Task: estimate the DFT (r2SCAN) result for Be$_\text{Zr}$ in monoclinic ZrO$_2$ [No. 14] (charge -2, atom: O with 1 Be at 1.53 Å and 2 Zr at 2.07 to 2.13 Å, 1.5 Å from the defect).
Answer: ground-state Bader charge of O -1.45 e and O Bader charge variation ΔQ with respect to the perfect lattice -0.15 e

Q: What does scalar-relativistic Hartree-Fock give for an isolated pair of neutral Al and In atoms (lowest electronic state found, classical scattering by the repulsive part of the potential, by centre-of-mass energy) (remark: not checked against measurements)?
A: The diffusion cross section at 100 eV is 3.82 Å², the diffusion cross section at 300 eV is 2.32 Å², the diffusion cross section at 1000 eV is 1.16 Å² and the diffusion cross section at 3000 eV is 0.551 Å².

Q: What does transition-state theory on ωB97M-V give for the gas-phase reaction RhF3 + NH3 → RhF2(NH2) + HF (remark: not checked against measurements; the saddle lies below the separated products; unsure, as CCSD(T) disagrees; a ground state's spin is unsure; the reactants first form a complex; the barrier from the reactants' complex may be much higher; at the collision or kT/h limit)?
A: The log10 of the pseudo-first-order rate constant in s⁻¹ at 100 Pa of co-reactant and 400 °C is 6.9.

Q: What does r2SCAN with half a core hole give for an O atom (neighbours In at 2.09 Å (which has 5 O), In at 2.10 Å (5 O), In at 2.14 Å (5 O); 2.63 Å from the defect) at an O vacancy (charge +2; the missing O was bonded to 2 In and 2 Zn; nearest metals Zn at 2.2 Å, In at 2.4 Å, In at 2.4 Å, Ga at 3.0 Å and Zn at 3.5 Å) in amorphous InGaZnO$_4$ (remark: such values missed their lab check; a learned potential made the glass; includes a lasting rearrangement of the glass)?
A: The shift in the O K-edge absorption threshold with respect to the same atom without the defect is -0.37 eV and the shift in the center of gravity of the O K-edge absorption relative to the same atom without the defect is 0.11 eV.

Task: estimate the r2SCAN+rVV10 result for polar orthorhombic (Pca21) Hf$_{0.5}$Zr$_{0.5}$O$_2$ with Ba on 3.12% of the cation sites and compensating vacancies on 1.56% of the O sites (ε$_{biax}$ = +3%, (111) film, one Zr$_{16}$Hf$_{15}$BaO$_{63}$ SQS, monodomain, axes: 1 long, 3 along P (P = 0 in fluorite)) (remark: not checked against measurements).
Answer: elastic constant C$_{44}$ 75 GPa, elastic constant C$_{55}$ 45 GPa and elastic constant C$_{66}$ 86 GPa

Q: What does HSE06 on r2SCAN+rVV10 geometries give for tetragonal (P42/nmc) ZrO2 with Ni on 3.12% of the cation sites and compensating vacancies on 1.56% of the O sites (stress-free, one quasi-random Zr31NiO63 cell) (remark: not checked against measurements)?
A: The computed bandgap (counting any defect levels) is 5.01 eV.

Q: What does HSE06-D3(BJ)//r2SCAN+rVV10 give for the reaction O-HfCl3* + NH3 → O-HfCl2(NH2)* + HCl (co-reactant's ligand exchange; following O-H* + HfCl4 → O-HfCl3* + HCl; the grafted Hf is bonded to one O and one OH of the surface) on silanol-terminated SiO$_2$(101) in the α-cristobalite structure, α$_{OH}$ = 4.9 OH/nm² (single silanols only) (cell cross-section 1.63 nm² parallel to the surface) (remark: r2SCAN+rVV10 missed its lab check on barriers; the saddle may be that of another motion)?
A: The barrier height referenced to the adsorbed state is 1.84 eV, the TS energy vs. separated reactants is 0.63 eV, the reverse activation energy from the adsorbed products is 0.11 eV and the effective energy barrier including the desorption step (largest climb from any state to any later state) is 2.10 eV.

Q: What does r2SCAN+rVV10 give for an isolated Ru adatom on F-covered Si(111) (F bound 1:1 to the top-layer Si atoms) (remark: it lies within the top layers, so is no ordinary adatom; may depend on the cell and k-mesh; an idealized termination)?
A: The nearest Si neighbor distance at the minimum-energy binding site is 2.34 Å, the adsorption height at the most stable site, measured from the clean surface's topmost atom is -1.44 Å, the Bader charge at the most stable site is -0.84 e and the adatom local spin magnetic moment, magnitude, by Hirshfeld analysis at the energetically most favorable site is 0.12 μ_B.

Task: estimate the harmonic transition-state theory on rev-vdW-DF2 result for Ta(NH$_2$)F$_3$* → Ta(HF)(NH)F$_2$* on the N-terminated ε-TaN(10$\bar{1}$1) surface (remark: this method missed its lab check on barriers).
Answer: log10 of the forward rate constant in s⁻¹ at 200 °C -6.5, log10 of the forward rate constant in s⁻¹ at 300 °C -2.8, log10 of the forward rate constant in s⁻¹ at 400 °C -0.2 and log10 k$_b$(300 °C) in s⁻¹, backward reaction 7.6

Task: estimate the B2GP-PLYP-D3(BJ)//ωB97X-D3(BJ) result for gaseous In(OiPr)3 (name: triisopropoxoindium) (remark: not checked against measurements).
Answer: IE_v 9.50 eV, adiabatic IP 8.62 eV, electron affinity E(optimized neutral) − E(optimized anion) 1.33 eV and anion vertical electron detachment energy (VEDE) 2.36 eV

Q: What does B2GP-PLYP-D3(BJ)//ωB97X-D3(BJ) give for the gas-phase dissociative electron attachment e⁻ + NC4H8 → C4H7N (SMILES C1=NCCC1) + H⁻ (parent molecule: the neutral radical of the pyrrolidino ligand) (remark: not checked against measurements)?
A: The thermochemical reaction threshold ΔE(0 K) is 0.70 eV.

Task: estimate the LAK ΔSCF on r2SCAN geometries result for an O atom (neighbours Ga at 1.94 Å (which has 3 O), In at 2.21 Å (6 O), In at 2.29 Å (6 O), In at 2.30 Å (6 O); 2.97 Å from the defect) at an O vacancy holding one H (charge +1; as H on metal; the missing O was bonded to 1 In and 2 Ga; nearest metals Ga at 2.1 Å, Ga at 2.4 Å, In at 2.7 Å, Zn at 3.2 Å and Zn at 3.2 Å) in a-InGaZnO (In:Ga:Zn = 2:1:2) (remark: not checked against measurements; a learned potential made the glass; without the cell's charged background, about 0.2 eV higher per unit of positive charge).
Answer: XPS chemical shift ΔE$_b$ of the O 1s level relative to its mean in the defect-free film 0.34 eV

Task: estimate the transition-state theory on r2SCAN+rVV10 result for the reaction aniline → NHPh* + H* (by N-H scission) on bare Rh(111) (0.99 nm² cell, gas at 10 Pa) (remark: this method missed its lab check on sticking probabilities; r2SCAN+rVV10's magnetism here may be an artefact).
Answer: activation energy for reaction out of the adsorbed state from the Arrhenius equation at 250 °C 0.89 eV, log10(A / s⁻¹) for the reaction from the adsorbed state at 250 °C 13.7, log10 of the first-order rate constant for reaction of the adsorbed species, in s⁻¹, at 250 °C 5.1, log10 of the reverse rate constant in s⁻¹ at 250 °C 6.0 and log10 of the reactive sticking probability at 250 °C 0.0

Q: What does CCSD(T)//ωB97X-D3(BJ) give for the fragmentation of SnH into tin and hydrogen atoms in the vapor phase (remark: not checked against measurements; an atom's spin-orbit lowering may be too small)?
A: The bond dissociation energy at 0 K is 2.52 eV.

Q: What does optB88-vdW on rev-vdW-DF2 geometries give for an ordered monolayer of the alcohol C18H38O (R-OH → RO* + ½ H2, R = octadecyl) on bare W(110) (4.72 molecules per nm², 1 per cell) (remark: not checked against measurements)?
A: The SAM formation energy per molecule vs the unfunctionalized surface and gas-phase precursor (negative if exothermic) is -3.60 eV.

Task: estimate the PBEsol on HSE06 geometries result for Cu$_\text{In}$ in bixbyite In$_2$O$_3$ [No. 206] (charge +1, spin 3/2, on the In site with 6 O at a mean 2.18 Å, about C1 symmetry, nucleus: O with 1 Cu at 2.07 Å and 3 In at 2.18 to 2.26 Å, 2.07 Å from the atom with the most spin) (remark: the ground state is unsure; not a gapped ground state in this method).
Answer: ¹⁷O hyperfine coupling (A$_{xx}$ + A$_{yy}$ + A$_{zz}$)/3 -13.3 MHz, b(¹⁷O) in A∥ = a + 2b -7.47 MHz, ¹⁷O quadrupole coupling constant 3.32 MHz and atomic spin population (Voronoi partitioning) 0.230 electrons

Task: estimate the r2SCAN+rVV10 result for pseudomorphic copper on the bare (0001) surface of θ-phase TaN terminated by tantalum (3 ML film) (remark: the slab's magnetism may be an artefact).
Answer: surface work function 4.60 eV, shortest adlayer–Ta(substrate) interatomic distance, first adlayer 2.69 Å, first-layer Bader charge per atom -0.32 e, top-layer spin magnetic moment per atom (Hirshfeld, absolute value) 0.00 μ_B and top-layer ε$_d$ relative to E$_F$ -2.06 eV

Q: What does RPBE//rev-vdW-DF2 give for cyclo[CH(Si)CHCHCHCH] adsorbed on Sc/Si-terminated ScSi(010) (axes c < a < b) (remark: the same calculation in rev-vdW-DF2 missed its lab check; some starts fell apart, so it may be short-lived)?
A: The ΔE$_f$ (vs. SiH$_4$(g), CH$_4$(g), H$_2$(g)) is 6.35 eV.

Task: estimate the a mean-field microkinetic model on rev-vdW-DF2 (worse than guessing on published processes) result for plasma-free, thermal ALD of MnP-type RhSi on its own Si-terminated (011) face (indexed with b < a < c), dosing RhCl₃ before Si₃H₈ (doses: 10 Pa for 2 s then 100 Pa for 10 s, with 5 s purges) (remark: this model missed its lab check; growth from the precursor alone may be false; some by-products' volatility is assumed; saturation is unsure, as dense layers rebuild the surface; by-products leave only because the model's crowding weakens their binding; unlimited, CVD-like growth from an endless supply of gas; growth may be false, as a reactant would probably just condense).
Answer: net number of Rh atoms deposited per unit area per cycle at 300 °C 1700 atoms/nm², net number of Si atoms deposited per unit area per cycle at 300 °C 2200 atoms/nm², net number of Rh atoms deposited per unit area per cycle at 400 °C 37000 atoms/nm² and net number of Si atoms deposited per unit area per cycle at 400 °C 43000 atoms/nm²

Task: estimate the PBEsol ΔSCF on r2SCAN+rVV10 geometries result for a surface Ru atom (bonded to O, H and 9 Ru; 1.2 Å below the adsorbate-free surface's top heavy atom; one of 3 alike) beside intact adsorbed SiH(NMe2)3 on (2×2)-O_hcp/Ru(0001) at θ_O = 0.25 (areal coverage of 0.99 per square nanometer) (remark: its lab check passed, but had no case like this; at best metastable, as a reacted form is lower).
Answer: binding energy E$_b$ of the ruthenium 3d5/2 level with respect to the Fermi energy after calibration to one experimental line 279.95 eV and Ru 3d5/2 binding energy shift relative to the substrate peak -0.04 eV

Task: estimate the HSE06 on r2SCAN geometries result for an In atom (bonded to 4 O; to 5 O without the defect; 2.09 Å from the defect) at an O vacancy holding one H (charge +1; as H on metal; the missing O was bonded to 3 In and 1 Zn; nearest metals Zn at 2.0 Å, In at 2.1 Å, In at 2.2 Å, In at 2.7 Å and Zn at 2.8 Å) in amorphous In-Zn oxide (In:Zn = 1:3) (remark: such values missed their lab check, which had only other elements; a learned potential made the glass).
Answer: ¹¹⁵In quadrupolar coupling constant C_Q -307 MHz

Task: estimate the r2SCAN+rVV10 result for wurtzite AlN with 8.33% Be and 8.33% Hf on the cation sublattice (σ = 0, single SQS configuration, Al$_{40}$Be$_4$Hf$_4$N$_{48}$).
Answer: mean Z*$_⊥$(Al), perpendicular to c 2.56 e, average Born effective charge of Al along the c axis 2.74 e, mean Z*$_⊥$(Be), perpendicular to c 1.83 e, average Born effective charge of Be along the c axis 1.94 e, mean Z*$_⊥$(Hf), perpendicular to c 3.53 e and average Born effective charge of Hf along the c axis 4.09 e

Task: estimate the r2SCAN+rVV10 on rescaled PBEsol geometries result for the (221) surface of Al [Fm-3m] (unreconstructed, vicinal to (111)) (remark: not checked against measurements).
Answer: E$_{vac}$ − E$_F$ 4.15 eV
In experiments on Al (fcc, Fm-3m), the work function is 4.2 eV (photoelectric).

Q: What does DFT (PBEsol) give for baddeleyite-type (P21/c) HfO$_2$ with 12.5% P substitution and 3.12% charge-compensating vacancies, both as a share of cation sites (σ = 0, single SQS configuration, Hf$_{27}$P$_4$O$_{64}$) (remark: not checked against measurements)?
A: The mean optical dielectric constant is 4.61.

Q: What does binary-encounter-Bethe (BEB) theory on Hartree-Fock orbitals with an ωB97M-V threshold give for gaseous SbCl3(NH3) (name: amminetrichloroantimony) (remark: not checked against measurements)?
A: The peak electron-impact total ionization cross section (TICS) is 16.4 Å² and the energy of the electron-impact ionisation cross-section maximum is 68 eV.

Task: estimate the PBEsol (partly with r2SCAN force constants) + T-matrix result for Pt$_\text{Ga}$ in α-GaN (neutral defect with 3 unpaired electrons) (remark: not checked against measurements; leaves out scattering by the defect's spin or reorientation).
Answer: resonant frequency of phonon–defect scattering 1.9 THz

Q: What does transition-state theory with Eckart tunneling on ωB97M-V//ωB97X-D3(BJ) give for the vapor-phase ligand metathesis of GeH$_4$ with SiH$_3$N(CH$_3$)$_2$ giving GeH$_3$N(CH$_3$)$_2$ and SiH$_4$ (remark: not checked against measurements)?
A: The log10(k$_∞$/cm³ molecule⁻¹ s⁻¹) at 100 °C is -34.4, the log10(k$_∞$/cm³ molecule⁻¹ s⁻¹) at 200 °C is -30.0, the log10(k$_∞$/cm³ molecule⁻¹ s⁻¹) at 300 °C is -27.2 and the log10(k$_∞$/cm³ molecule⁻¹ s⁻¹) at 400 °C is -25.1.

Q: What does rev-vdW-DF2 give for AlH(CH$_3$)I* -> AlH(CH$_3$)* + I* on γ-TiAl(110) with Al termination (remark: this method missed its lab check)?
A: The E$_{TS}$ − E$_{IS}$, with the adsorbed reactant as initial state is 0.05 eV and the transition-state energy relative to the gas-phase reactant is -1.85 eV.

Task: estimate the PBEsol ΔSCF on r2SCAN+rVV10 geometries result for a Cl atom (bonded to Si of the surface) of reacted SiCl4 (split into Cl3Si (on Ni and Si) and Cl (on Si)) on bare NiSi(010), in the setting Pnma, whose b is the shortest axis (coverage 0.89 per nm²) (remark: its lab check passed, but had no case like this; the thin slab distorts; the surface is metastable, as it has a lower form; other products may be lower).
Answer: binding energy E$_b$ of the chlorine 2p3/2 level with respect to the Fermi energy after calibration to one experimental line 198.61 eV

Task: estimate the CCSD(T)//ωB97X-D3(BJ) result for H-atom loss on electron ionization of gaseous IrH₂Cl₂ (products: IrHCl₂⁺ + H + 2 e⁻) (remark: not checked against measurements).
Answer: thermochemical reaction threshold ΔE(0 K) 12.46 eV

Q: What does r2SCAN+rVV10//rev-vdW-DF2 give for the reaction 3 Mo(CO)6(g) + 1/3 Si3H8(g) → Mo3Si(s) + 18 CO(g) + 4/3 H2(g) (remark: this method missed its lab check, putting depositions too far uphill)?
A: The ΔE$_{elec}$ of reaction is 14.17 eV, the ΔG$_{rxn}$ (200 °C, each gas at 1 bar) is 2.44 eV, the ΔG$_{rxn}$ (300 °C, each gas at 1 bar) is 0.21 eV and the ΔG$_{rxn}$ (400 °C, each gas at 1 bar) is -1.99 eV.

Task: estimate the HSE06 (partly with r2SCAN force constants) + T-matrix and Boltzmann transport result for Zr$_\text{Mg}$ in periclase (MgO) (q = +2, n$_{def}$ = 1 × 10²⁰ cm⁻³, no scattering by free carriers) (remark: the same calculation in r2SCAN missed its lab check on dopants that give free carriers; the defect's scattering is probably a little low).
Answer: LTC at 300 K with a 20 nm boundary MFP 15.8 W/m·K, LTC at 300 K with a 100 nm boundary MFP 23.9 W/m·K and LTC at 300 K with a 1000 nm boundary MFP 31.9 W/m·K